Simulation summary

| crystal | space group | system | functional | remark | result |
|---|---|---|---|---|---|
| Ti2SnC MAX phase | P63/mmc | averaged over orientations, single crystal with fully diffuse surfaces | RPBE + a Boltzmann size-effect model | not checked against measurements; its bulk resistivity comes from a calculation that missed its lab check | thin-film resistivity at 295 K (5 nm thick) 35.6 μΩ cm; thin-film resistivity at 295 K (10 nm thick) 27.0 μΩ cm; thin-film resistivity at 295 K (20 nm thick) 22.5 μΩ cm; thin-film resistivity at 295 K (50 nm thick) 19.9 μΩ cm |
| fluorite-type PtAl2 | Fm-3m | averaged over orientations, single crystal with fully diffuse surfaces | r2SCAN + spin-orbit coupling + a Boltzmann size-effect model | not checked against measurements; its bulk resistivity comes from a calculation that missed its lab check | thin-film resistivity at 295 K (5 nm thick) 15.8 μΩ cm; thin-film resistivity at 295 K (10 nm thick) 11.8 μΩ cm; thin-film resistivity at 295 K (20 nm thick) 9.67 μΩ cm; thin-film resistivity at 295 K (50 nm thick) 8.38 μΩ cm |
| PtCd | P4/mmm | (100) top surface, current along [010], single crystal with fully diffuse surfaces | r2SCAN + a Boltzmann size-effect model | not checked against measurements; its bulk resistivity comes from a calculation that missed its lab check | thin-film resistivity at 295 K (5 nm thick) 21.8 μΩ cm; thin-film resistivity at 295 K (10 nm thick) 13.3 μΩ cm; thin-film resistivity at 295 K (20 nm thick) 8.79 μΩ cm |
| Ni2In3 | P-3m1 | averaged over orientations, single crystal with fully diffuse surfaces | RPBE + a Boltzmann size-effect model | not checked against measurements; its bulk resistivity comes from a calculation that missed its lab check | thin-film resistivity at 295 K (5 nm thick) 24.5 μΩ cm; thin-film resistivity at 295 K (10 nm thick) 17.5 μΩ cm; thin-film resistivity at 295 K (20 nm thick) 13.6 μΩ cm; thin-film resistivity at 295 K (50 nm thick) 11.2 μΩ cm |